SevenNet-l3i5 (machine-learned potential) gives orthorhombic Pt2RuIrO8 (#71) (remark: doubtful: the cell and its end members may not have kept one structure) an energy of mixing from RuPtO4 and IrPtO4 in the Cmmm structure of -1.984 meV/atom.